Calculated properties

* cadmium germanium nitride [R-3m]: GLLB-SC m$_h$* (harmonic average over directions) 0.673 m0
* AgAl [P2/m]: SCAN DOS within ~0.2 eV of E$_F$ 0.318 states/eV per atom